Calculated properties

compound, symmetry, case, functional, remark, result
Ta7NbC8, P2/m, "neutral Ta vacancy (site 3 of 5), 32-atom cell, from the pure elements", r2SCAN-L, doubtful: it includes the strain energy of another functional's geometry, ΔEf 3.76 eV
Ge5C3, No. 121, -, GFN1-xTB (tight binding), -, average volume per atom 15.1 Å³ per atom
Hf4Se, -, "(100) thin film, thickness ~8 Å, Ti replacing the outermost Hf atoms", DFT (PBEsol), -, mean nearest-neighbour distance 2.866 angstrom; thickness d from the bottommost to the topmost atom 5.845 angstrom; nearest-neighbour distance from a substitution site to the rest of the slab 2.856 angstrom
A15 Ta3Sn, -, "tin-site cadmium (CdSn), site fraction 1/8", DFT (r2SCAN), -, substitution energy E_sub 1.60 eV
RuCuAl4, No. 139, -, DFT (PBEsol), -, "near-Fermi-level density of states (DOS, window half-width ≈ 0.4 eV) 0.466 states/eV per atom"
NbMoS3Se, Pm, "sheet, 2 layers", DFT (r2SCAN), doubtful, work function φ 6.00 eV
Sc5GeTe4(100) surface, No. 87, film 18.2 angstroms in thickness, DFT (r2SCAN), -, "near-Fermi-level density of states (DOS, window half-width ≈ 0.2 eV) 0.548 states/eV per atom"
NiCu, Pnma, "(100) surface, 3.5 Å film", DFT (r2SCAN), doubtful, work function φ 4.82 eV
TbAu2Si2, No. 139, "neutral antisite silicon on the gold sublattice (SiAu), 25-atom supercell, referenced to the pure elements", DFT (PBEsol), -, ΔEf 1.39 eV
Ca4YSe5, I4/mmm, "(110) surface, 11.6 Å film", HISS, -, "near-Fermi-level density of states (DOS, window half-width ≈ 0.2 eV) 0.144 states/eV per atom"
Cs2CrF6, Fm-3m, "(110) surface, 9.4 Å film", N12-SX, -, CBM depth below vacuum 5.45 eV
In7P4Sb3, P1, "neutral Sb-on-P antisite (site 4 of 4), 28-atom cell, from the pure elements", MS0, doubtful: it includes the strain energy of another functional's geometry, ΔEf 0.32 eV
Mg2VIn3S8, R-3m, "neutral S vacancy (next to 2 In, 1 Mg and 1 V), 28-atom cell, from the pure elements", SevenNet-0 (machine-learned potential), -, ΔEf 1.89 eV
InGa2Sb3(110) surface, No. 36, film 8.6 angstroms in thickness, DFT (r2SCAN), -, γ_surf 0.43 J m-2
FrNa2AsS4, I-42m, -, PET-MAD-S 1.6 (machine-learned potential), -, K0 24 GPa
SrCu2O3, Cmmm, "Co substituting for Cu, 12.5% Co", DFT (r2SCAN), "doubtful: the cells may be in different spin or electronic states, so their differences needn't come from the stated change", "doped-site bond distance d_avg, averaged over the 4 nearest neighbours 1.861 angstrom"